Calculated properties

alpha-GaN, interstitial titanium (Ti_i), charge +1, spin 3/2, about C3v symmetry, nucleus: Ga with 4 N at 1.92 to 1.95 Å, 4.08 Å from the atom with the most spin, mean of 3 alike by HSE06 (remark: the ground state is unsure; the isotropic part lacks core polarization) → smallest-magnitude principal value of the ⁶⁹Ga hyperfine tensor -7.55 MHz, intermediate-magnitude principal value of the ⁶⁹Ga hyperfine tensor -8.06 MHz, ⁶⁹Ga principal hyperfine coupling constant (largest in magnitude) -9.58 MHz